formula & space group & system & functional & remark & ⁹¹Zr quadrupole coupling constant C$_Q$ [MHz] \\
\hline
monoclinic ZrO$_2$ & P2$_1$/c, no. 14 & complex formed by Sr substituting for Zr and an O vacancy, charge -1, spin 1/2, on the O site with 3 Zr at a mean 2.09 Å, about C1 symmetry, nucleus: Zr with 6 O at 2.07 to 2.18 Å, with the most spin & PBEsol on HSE06 geometries & not checked against measurements & -55.7 \\